Task: estimate the a learned potential result for AgAlSnSe4 (I-4) (pair: Al Sn).
Answer: lowest energy to swap two atoms with a machine-learned force field (MLFF-optimized cells, not reoptimized by DFT) 0.24 eV and MLIP energy of the most stable alternative ordering relative to the crystal (smallest cells, or any cell if clearly below the crystal, relaxed with the MLIP but not DFT) 2 meV per atom